{"formula": "SiOCH, modeled as methylated amorphous SiO2 with 2.8 Si-CH3 and 1.4 OH per nm²", "case": "reaction RuCpEt(CO)2 → Ru(C5H5)Et(CO)* + CO (RuCpEt(CO)2 = dicarbonyl(cyclopentadienyl)(ethyl)ruthenium) at a full inhibitor layer of (dimethylamino)trimethylsilane (bound by SiMe3(NMe2) + H* → SiC3H9* + C2H7N; 0.7 per nm²), in-plane cell area 1.45 nm², pressure of the gas 10 Pa", "xc": "transition-state theory on ωB97M-V//r2SCAN+rVV10", "remark": "not checked against measurements; an unconfirmed saddle; one patch of a glass that a learned potential made; the separated products may be too high; the slab may have a lower form; with estimated vibrations", "log10(net TOF / s⁻¹) at 150 °C, without competing reactions": -18.1, "log10(net TOF / s⁻¹) at 250 °C, without competing reactions": -14.9, "log10(net TOF / s⁻¹) at 350 °C, without competing reactions": -12.8}